{"formula": "Rb₃Ba₂NpO₆", "sg": "C2/m, #12", "xc": "r2SCAN", "elastic tensor component C44 [GPa]": 16.2, "elastic tensor component C55 [GPa]": 23.3, "elastic tensor component C66 [GPa]": 31.2, "elastic tensor component C15 [GPa]": 1.7, "elastic tensor component C25 [GPa]": -1.1, "elastic tensor component C35 [GPa]": -0.6}
{"formula": "Ca₂LaIrO₆", "sg": "P2₁/c, #14", "xc": "r2SCAN", "elastic tensor component C11 [GPa]": 197, "elastic tensor component C12 [GPa]": 119, "elastic tensor component C13 [GPa]": 85.4, "elastic tensor component C22 [GPa]": 216, "elastic tensor component C23 [GPa]": 67.6, "elastic tensor component C33 [GPa]": 203}
{"formula": "Sc₃Hf₄TaN₈", "sg": "R-3m, #166", "xc": "r2SCAN", "elastic tensor component C11 [GPa]": 499, "elastic tensor component C12 [GPa]": 133, "elastic tensor component C13 [GPa]": 154, "elastic tensor component C33 [GPa]": 473, "elastic tensor component C44 [GPa]": 199, "elastic tensor component C14 [GPa]": -27.1}
{"formula": "Na₃Mg(CO₃)₂Cl", "sg": "Fd-3, #203", "xc": "r2SCAN", "elastic tensor component C11 [GPa]": 92.1, "elastic tensor component C12 [GPa]": 35.2, "elastic tensor component C44 [GPa]": 37.9}